Calculated properties

[hybrid DFT (HSE06)] zinc-blende GaAs, hydrogen-on-arsenic substitution, -2 charge state, H relaxes to an interstitial-like position next to the vacated site (remark: from a small supercell, whose images affect the defect strongly; rough, as an atom is too loosely held to be harmonic): stretching force constant between H and Ga (the nearest Ga among the neighbors of H and of its starting site) = 8.4 eV/Å², stretching force constant between H and Ga (the 2nd nearest Ga among the neighbors of H and of its starting site) = 0.5 eV/Å², stretching force constant between H and Ga (the 3rd to 4th nearest Ga among the neighbors of H and of its starting site) = 0.2 eV/Å², stretching force constant between H and As (the 2 nearest As among the neighbors of H and of its starting site) = 0.8 eV/Å²